orthorhombic V-W compound VW (space group Cmmm) was studied in Eliashberg theory (on r2SCAN's linear response, with PBEsol's spin-orbit correction), where its twice the first moment of the Eliashberg function α²F(ω) equals 296 meV² and its logarithmic moment ω_log of the Eliashberg spectral function at the r2SCAN level, after any spin-orbit correction equals 19.9 meV.
Within r²SCAN, trigonal AsSc3Se2 (space group P-3m1) is found to have a Fermi-surface variation of the superconducting energy gap Δ calculated with r2SCAN of 64 %, an intrinsic coherence length ξ0 from r²SCAN of 506 nm, a λL (clean limit, r2SCAN) of 48 nm, a twice the first moment of the Eliashberg function α²F(ω) in r2SCAN of 181 meV² and a logarithmic average phonon frequency ω_log in r2SCAN of 17.0 meV.
Within r2SCAN with the gap of HSE06, with independent particles, cubic barium metatitanate is found to have a k_film(248 nm) of 1.04 and a refractive index n of the film at 248 nm of 2.93.
Within HSE, monoclinic SrZnF4 (strontium zinc fluoride) (space group C2/c) is found to have a calculated direct gap Eg^dir of 7.16 eV, a theoretical density of 4.47 g cm⁻³ and an E_compound − E_competing phases of 50 meV atom⁻¹.
Within HSE, alpha-quartz-type ferric orthophosphate is found to have a calculated energy gap of 4.22 eV.
Within r²SCAN, the (213) surface of YRh2B2C (space group I4/mmm) is found to have a work function Φ of 3.91 eV.
Within G0W0 with spin-orbit coupling, rhombohedral Sc3GaO6 (scandium gallium oxide) (space group R-3) is found to have a calculated energy gap of 7.10 eV.
A (100) slab of monoclinic gadolinium orthosilicate was studied in r²SCAN, where its IP equals 5.57 eV.
Within r²SCAN, hexagonal K6CoSe4 (potassium cobalt selenide) (space group P63mc) is found to have a calculated energy gap of 1.76 eV.
rhombohedral HfTa3C4 (hafnium tantalum carbide) (space group R-3m) was studied in r²SCAN, where its spin polarization of the current (negative for minority spin) equals 0.00 %, its minimum directional plasma frequency equals 5.65 eV, its largest principal value of the plasma frequency tensor equals 6.23 eV, its resistivity–MFP product equals 10.7 10⁻¹⁶ Ω m², its resistivity–mean free path product along the most favorable axis equals 10.2 10⁻¹⁶ Ω m² and its resistivity scaling figure of merit ρ0 × λ (worst axis) equals 11.9 10⁻¹⁶ Ω m².
orthorhombic As3Ba3NbO (space group Pnma) was studied in Boltzmann equation in r2SCAN, where its relative coherence contribution to the lattice thermal conductivity at 300 K (BTE, r2SCAN) equals 6.77 %, its highest-to-lowest directional ratio of lattice thermal conductivity κl at 300 K obtained by solving the BTE with r2SCAN force constants equals 1.90, its lattice thermal conductivity along the least conductive direction at 300 K (r2SCAN) equals 1.31 W/m·K, its ⟨Γ/ω⟩ (phonon BTE, r2SCAN, 300 K) equals 1.39 % and its average lattice thermal conductivity at 300 K from the Boltzmann transport equation with r2SCAN equals 1.91 W/m·K.
Within r2SCAN+rVV10, Ca3SbP (space group Pm-3m) is found to have a theoretical density of 2.95 g cm⁻³, an E_compound − E_competing phases of 123 meV atom⁻¹ and a cohesive energy per atom of 3.76 eV atom⁻¹.